DFT results

Compound & Space group & System & Theory & Result \\
\hline
LiCa2ScSe4 & Cmmm & - & r2SCAN+rVV10 & average volume per atom 23.6 Å^3/atom \\
CaPd2Sn & Fm-3m & wavelength: 633, thickness: 10 & PBE & smallest principal value of ħω_p 6.17 eV; reflectivity at 633 nm 64 %; Q$_{LSP}$ (−ε′/ε″) at 633 nm 0.77; L* value 77; redness (a*) 9; b* value 11 \\
Be$_3$O$_4$Ra & P-62c, No. 190 & - & r²SCAN & average electron effective mass 0.43 mₑ \\
GaO$_6$Sb$_2$Sc & R3, No. 146 & - & r2SCAN+rVV10 & D$_{calc}$ 4.92 g/cm3; E$_{compound}$ − E$_{competing}$ phases 55 meV per atom; cohesion energy 5.18 eV/atom \\
BCNb$_4$S$_2$ & P-3m1, No. 164 & - & r2SCAN, from the Fermi surface & average plasma frequency 4.70 eV \\
AuI$_3$Rb & C2/m, No. 12 & - & r2SCAN+rVV10 & E$_{form}$ -0.75 eV/atom \\
Be$_2$CuPt & Fm-3m, No. 225 & - & PBEsol & magnetization M 0.00 μB/atom \\
LiN$_4$Zr$_3$ & Pm-3m, No. 221 & - & r²SCAN & average volume per atom 11.4 Å^3/atom \\